According to rev-vdW-DF2//r2SCAN+rVV10, HfCl4 adsorbed on a full inhibitor layer of octylphosphonic acid (bound by OctPO3H2 → PC8H18O3* + ½ H2; 5.4 per nm²), less one molecule per cell, on clean Cu(111) (1.48 nm² cell) (remark: not checked against measurements; the reference layer relaxed to a lower form) has an energy change on adsorption of the intact molecule (negative if bound) of -0.30 eV. According to r2SCAN+rVV10, Mo(CO)6 adsorbed on a full inhibitor layer of (dimethylamino)dimethyl(octyl)silane (bound by SiMe2(nOct)(NMe2) → SiC11H26N* + CH3*; 1.3 per nm²) on clean W(110) (1.48 nm² cell) (remark: not checked against measurements; it binds more strongly between the inhibitors) has an energy change on adsorption of the intact molecule (negative if bound) of -0.67 eV. According to optB88-vdW//r2SCAN+rVV10, MoOCl4 adsorbed on a-HfO2 with 6.7 F/nm² (1.19 nm² cell) (remark: not checked against measurements; one patch of a glass that a learned potential made; the slab has a lower form) has an energy change on adsorption of the intact molecule (negative if bound) of -1.55 eV. At the ωB97M-V//r2SCAN+rVV10 level, H2 adsorbed on a full inhibitor layer of butyl(dimethylamino)dimethylsilane (bound by SiMe2(nBu)(NMe2) + H* → SiC6H15* + C2H7N; 2.1 per nm²) on amorphous SiO2 with 4.1 OH per nm² (1.45 nm² cell) (remark: r2SCAN+rVV10 missed its lab check on layers' densities and losses; one patch of a glass that a learned potential made; the slab has a lower form) shows an energy change on adsorption of the intact molecule (negative if bound) of -0.07 eV. According to r2SCAN+rVV10, Mo(CO)6 adsorbed on a full inhibitor layer of hexafluoroacetylacetone (enol) (bound by Hhfac → C5HO2F6* + ½ H2; 2.8 per nm²) on clean TiN (100) facet (1.78 nm² cell) (remark: not checked against measurements; its electronic state is in doubt) has an energy change on adsorption of the intact molecule (negative if bound) of -0.46 eV. At the optB88-vdW//r2SCAN+rVV10 level, MoO2Cl2 adsorbed on a full inhibitor layer of (dimethylamino)dimethyl(3,3,3-trifluoropropyl)silane (bound by SiMe2(C2H4CF3)(NMe2) + H* → SiC5H10F3* + C2H7N; 1.8 per nm²), less one molecule per cell, on a-Al2O3 (7.2 OH/nm²) (1.11 nm² cell) (remark: not checked against measurements; one patch of a glass that a learned potential made; the slab has a lower form) shows an energy change on adsorption of the intact molecule (negative if bound) of -1.53 eV. At the r2SCAN+rVV10 level, bis(acetylacetonato)dicarbonylruthenium adsorbed on a full inhibitor layer of butanethiol (bound by BuSH → C4H9S* + ½ H2; 5.7 per nm²), less one molecule per cell, on clean Ru(0001) (1.57 nm² cell) (remark: not checked against measurements) shows an energy change on adsorption of the intact molecule (negative if bound) of -0.77 eV.